Calculated properties

Si DB (back-bond neighbors: 1 Ge, 1 O, 1 Si) near the SiO₂/strained Si₀.₅Ge₀.₅(001) interface (in-plane lattice constant of Si), 0.7 Å into the Si0.5Ge0.5 from interface 2, total charge +1, reaction: among the atoms of Si-H + H in a bond of the channel, a step that breaks Si-H and Si-H and forms Si-Si and H-H by hybrid DFT (HSE06) (remark: one path at one site in one model; a more direct path may be much lower; the H2 is bound to the site; this method missed its lab check) -> transition-state energy relative to an isolated neutral dangling bond, gas-phase H₂ and a hole at the valence-band maximum of Si₀.₅Ge₀.₅ 1.11 eV
(0001) face of α-quartz (SiO₂) carrying 9.7 geminal silanol groups per square nanometre, ordered monolayer of the silanetriol C11H26O3Si (O-H* + R-Si(OH)3 → O-Si(OH)2R* + H2O, R = undecyl), grafting density 3.25 molecules/nm², 2 per simulation cell by rev-vdW-DF2 (remark: this kind of calculation missed its lab check; such changes were mostly too negative; the silanes aren't cross-linked; includes a rearrangement of the surface) -> surface-dipole contribution to the work function change on coating (vacuum-level step, no band bending) -0.31 eV
bare α-Al2O3(0001), surface O atom (bonded to H and 3 Al; donating an H bond to O; 0.1 Å below the adsorbate-free surface's top heavy atom) beside reacted EtCOOH (split into C3H5O2 (on Al) and H (on O)), coverage 0.73 per nm² by r²SCAN ΔSCF on r²SCAN+rVV10 geometries (remark: other products may be lower) -> O 1s core-electron binding energy (CEBE) from the adsorbate-free substrate's vacuum level on a scale anchored to one measured line 537.25 eV, O 1s core-level shift with respect to the substrate line 1.91 eV, initial-state O 1s chemical shift referenced to the substrate signal 1.33 eV, O 1s XPS shift due to final-state effects, measured from the substrate's own peak 0.58 eV
layered h-AlN (constrained flat) with 41.7% Sc on the cation sublattice and the dopants successively filling adjacent c-planes, Al₂₈Sc₂₀N₄₈ supercell, cell shape and volume relaxed to zero stress by r²SCAN+rVV10 -> effective coordination number of Sc 4.7, average bond length of Sc 2.089 angstrom, effective coordination number of Al 4.8, average bond length of Al 2.009 angstrom, effective coordination number of N 4.7, average bond length of N 2.039 angstrom
[Fe(NH₂OH)₃(H₂O)₃]³⁺ dissolved in water, octahedral, sextet, ligand bound by 3 O on N, protonated at amine N ×3; ligand, in any protonation state: hydroxylamine by ωB97M-V/SMD//B3LYP-D4 with no outer waters -> IAO charge on Fe 1.90 e, mean IAO group charge of a coordinated NH₂OH unit 0.25 e, IAO charge per coordinated H2O (avg.) 0.12 e, partial charge on the most positive H atom from intrinsic atomic orbital analysis 0.447 e, Fe spin population 4.30
N at the asymmetric 52.2° grain boundary (3 4̄ 0)/(2 1̄1 10) (Σ75) in fcc Cu, lowest-energy structure located, 8.34 solutes per nm² by DFT (PBEsol) (remark: not checked against measurements; the solute changed the boundary's structure; a lower structure may exist) -> segregation energy from its most stable site in bulk Cu, mean per solute atom (negative if bound) -0.84 eV
bare Si(100), with buckled dimers (p(2×2)) versus amorphous Si2N2O with 1.7 NH2, 3.4 OH and 3.4 NH per nm², initial uptake of PH3 with no inhibitor, precursor at 10 Pa by transition-state theory on r²SCAN+rVV10 (no better than guessing on published processes) (remark: this method missed its lab check on sticking probabilities; first steps on ideal surfaces, not a film's selectivity; one patch of a glass that a learned potential made; the limits are for a further step that takes 1 s or no time; the slab has a lower form; this approach missed its lab check on selectivity; uptake on bare Si may be too low) -> lower limit on log10 of the uptake rate on the bare Si surface normalized to that on Si₂N₂O at 400 °C 15.5, lower limit on log10 of the uptake rate on the bare Si surface normalized to that on Si₂N₂O at 500 °C 12.4, lower limit on log10 of the uptake rate on the bare Si surface normalized to that on Si₂N₂O at 600 °C 9.5, upper bound of log₁₀ of the uptake rate on bare silicon relative to Si₂N₂O at 400 °C 18.5, upper bound of log₁₀ of the uptake rate on bare silicon relative to Si₂N₂O at 500 °C 17.8, upper bound of log₁₀ of the uptake rate on bare silicon relative to Si₂N₂O at 600 °C 16.2
initially bare (100) surface of TiN after replacing 8.4 N per nm² with 2 O each, in-plane supercell area: 0.71 nm2 by r²SCAN+rVV10 (remark: a rebuilt layer, which a real surface needn't reach) -> Φ 3.59 eV, Φ(modified) − Φ(unmodified) 0.78 eV
gaseous ReO2Me, name: methyldioxorhenium by ωB97M-V without VV10//ωB97X-D3(BJ) -> dipole moment 3.92 D
the reaction Mo((CH3)3CN)2(N(CH3)2)2* → Mo((CH3)3CN)(N(CH3)2)2* + (CH3)3CN* on Mo(321) by RPBE//rev-vdW-DF2 (remark: this method puts whole depositions too far uphill) -> ΔE_r (each adsorbed species calculated separately) -2.13 eV
amorphous gallium zinc oxide with an atomic Ga:Zn ratio of 2:1, Ga atom (neighbours O at 1.86, 1.88 and 1.91 Å; nearest metal Zn at 2.81 Å; 1.92 Å from the defect) with the most spin in its sphere at an O vacancy (charge +1; the missing O was bonded to 2 Ga and 1 Zn; nearest metals Ga at 1.9 Å, Zn at 2.3 Å, Ga at 2.4 Å, Ga at 2.9 Å and Ga at 3.3 Å) by DFT (r2SCAN) (remark: not checked against measurements; a learned potential made the glass; this method's Ga and In couplings were 30 to 70% too small in two measured radicals; the isotropic part lacks core polarization; this form is never the stable one in HSE06) -> ⁶⁹Ga isotropic hyperfine coupling constant 2579 MHz, gallium-69 principal hyperfine value of least magnitude 2507 MHz, ⁶⁹Ga hyperfine principal value (intermediate in magnitude) 2510 MHz, largest-magnitude principal value of the ⁶⁹Ga hyperfine tensor 2720 MHz
rutile TiO2, (111) film at -3% biaxial strain, space group Cm by r²SCAN+rVV10 (remark: not checked against measurements) -> fraction of O character at the top of the valence band 0.99, titanium character of the conduction-band-edge states 0.96
the gas-phase dissociative electron attachment e⁻ + 1,2,4,5-C6H2F4 → C6HF4 (SMILES Fc1[c]c(F)c(F)cc1F) + H⁻, parent molecule: 1,2,4,5-tetrafluorobenzene by B2GP-PLYP-D3(BJ)//ωB97X-D3(BJ) (remark: not checked against measurements) -> 0 K thermochemical threshold energy 4.53 eV
gas-phase dissociation InMe(iBu) → InMe + iBu by CCSD(T)//ωB97X-D3(BJ) (remark: not checked against measurements) -> D_0 0.95 eV
dissociation of adsorbed SiI₃N(CH₃)₂ into SiI₂N(CH₃)₂* and I* on Si-terminated Mo₃Si(110) by optB88-vdW//rev-vdW-DF2 (remark: the same calculation in rev-vdW-DF2 missed its lab check; DFT didn't follow the whole path) -> transition-state energy referenced to the vapour-phase reactant -1.19 eV
Si₂CN₄ (silicon carbodiimide nitride) in Aea2, Asᵢ center by DFT (r2SCAN) (remark: the spin is unsure; a lower state may be missing) -> number of unpaired electrons (q = -3) 0.0, As site-projected magnetic moment inside the PAW augmentation sphere, defect charge +2 0.39 μ_B, As site-projected magnetic moment inside the PAW augmentation sphere, defect charge 0 0.41 μ_B, As site-projected magnetic moment inside the PAW augmentation sphere, defect charge -2 0.41 μ_B